hybrid DFT (HSE06) run on ScCuAsBr (space group P3̄m1, #164) finished: computed min. direct gap = 2.02 eV
DFT-PBE run on Mg3O (space group P63/mmc) finished: net magnetic moment μ = 0.0 μ_B/atom
r²SCAN+rVV10 run on calcium magnesium antimonide CaMg₅Sb₄ (space group P3̄m1, #164) finished: heat of formation = -0.7 eV/atom
r²SCAN+rVV10 with independent particles and HSE06's gap, at 589 nm run on TcO₃F (space group P2₁/c, #14) finished: birefringence Δn at 589 nm for a photon energy below the direct gap = 0.215, refractive index n at 589 nm (below the direct band gap) = 2.08
anisotropic Eliashberg theory in r²SCAN run on Sc₂BeZn intermetallic (space group Fm3̄m, #225) finished: r2SCAN superconducting critical temperature from the anisotropic Eliashberg equations = 0.3 K
DFT (r2SCAN) run on Co₂MnSn intermetallic (space group Fm3̄m, #225) finished: max. atomic moment = 3.40 Bohr magnetons, magnetic polarization J = 1.15 T, absolute value of the spin polarization at E_F = 29 %, energy of the lowest non-ferromagnetic order relative to the ferromagnetic state = 103 meV per magnetic atom; vs measured: ordered moment = 3.6 μB (L2_1, for Mn); Co2MnSn (Fm-3m): saturation magnetisation = 0.993 T (298 K, effective magnetisation, includes small anisotropy contribution; 100 nm film, ferromagnetic resonance)
DFT (r2SCAN) run on NaGa5Ti2O12 (space group Pbam) finished: ε_∞ = 4.07, min. optical phonon freq. = 61 cm⁻¹, frequency of the highest optical mode at the Γ point (LO–TO splitting included) = 878 cm⁻¹, greatest of the three principal refractive indices = 2.13, max. principal BEC of Ti = 6.68 e
r²SCAN+rVV10 run on sodium gold telluride NaAuTe (space group Cmcm, #63) finished: heat of formation = -0.5 eV/atom
r²SCAN+rVV10 run on potassium palladium hydride KPdH₄ (space group Cmcm, #63) finished: net magnetic moment μ = 0.0 μ_B/atom
DD-RSH-CAM with spin-orbit coupling run on defect chalcopyrite CdGa₂Te₄ finished: computed DD-RSH-CAM direct–fundamental gap difference E_g,dir − E_g = 0.07 eV
Boltzmann equation in PET-OMAD (on a structure that the potential relaxed and DFT didn't) run on barium strontium magnesium nitride BaSrMg₄N₄ (space group P3̄m1, #164), temperature: 300 finished: Λ_50 at 300 K (phonon BTE, MLIP) = 11.0 nm
r²SCAN+rVV10 run on NbWO₂Cl₆ (space group Imm2, #44) (remark: the magnetic order is undecided) finished: max. atomic moment = 0.37 Bohr magnetons, magnetic polarization J = 0.05 T, energy of the lowest non-ferromagnetic order relative to the ferromagnetic state = 1 meV per magnetic atom
DFT (r2SCAN) run on YHI₂ (space group P6₃/mmc, #194) finished: electronic relative permittivity ε_el provided to AMSET = 5.0, hole deformation potential = 1.6 eV, fraction of hole scattering due to polar phonons in the pure crystal at 300 K = 93 %
DFT (r2SCAN) run on ScZnAl (space group Imma) finished: heat of formation = -0.5 eV/atom
r²SCAN+rVV10 run on CaSbS₂Br (space group Pnma, #62) finished: dn_avg/dP = 33.98 10⁻³ per GPa, highest photoelastic stress coefficient = 43.9 per TPa, maximum acousto-optic figure of merit M_2 for longitudinal waves = 75.43 10⁻¹⁵ s³/kg, largest Brillouin scattering figure of merit n⁷p²/ρv = 3059 10⁻⁹ m² s/kg
r²SCAN, of the electrons alone, at long wavelengths run on NaClO2 (space group C2/c) finished: birefringence = 0.271, optical index n = 1.616